DFT results

We ran r2SCAN on BeP2 (P21/c) (at 10 GPa) and found that its volume is 14.8 Å³ per atom.